compound  space group  functional  spin splitting at the valence edge in r2SCAN [meV]  Rashba coefficient of the valence edge in r2SCAN [eV Å]  spin splitting at the conduction edge in r2SCAN [meV]  Rashba coefficient of the conduction edge in r2SCAN [eV Å]  valley splitting of the valence edge in r2SCAN [meV]
PbKOF  P4/nmm  r2SCAN with spin-orbit coupling  0.000  0.00  0.000  0.00  0.000